First-principles data

Q: What does DFT (r2SCAN) give for the O interstitial in Nb11WB12 in Pm?
A: The volume occupied by a single inserted O atom is 9.5 Å³.